Calculated properties

We ran DFT-r2SCAN on MgCN2 [R-3m, no. 166] (biaxially strained by -0.5% in the (11-20) plane) and found that its orientationally averaged effective hole mass (harmonic average) is 1.161 m_0, its ΔE vs. the undeformed cell is 0.516 meV per atom and its average in-plane normal stress (+ tensile, − compressive) is -1.531 GPa. We ran r2SCAN+D3(BJ) on I2Br [C2, no. 5] (under uniaxial strain of +1% in the [100] direction, other dimensions fixed) (remark: doubtful) and found that its orientationally averaged effective hole mass (harmonic average) is 0.977 m_0. When Cs3AgH4 [Imm2, no. 44] is calculated with HLE16 (remark: doubtful), the orientationally averaged effective hole mass (harmonic average) is 1.783 m_0. We ran EV93 on Ga4Se3S [P63mc] (+2.4% uniaxial strain along [1-100]) and found that its orientationally averaged effective hole mass (harmonic average) is 0.398 m_0.